Calculated properties

La2NiPd3Sb4 (P-4m2) was studied in r²SCAN, where its average imaginary part of the interband relative permittivity (800–2500 nm) equals 31.

Ga1 Ge1 Pd6 (No. 121) was studied in r²SCAN, where its average imaginary part of the interband relative permittivity (800–2500 nm) equals 38.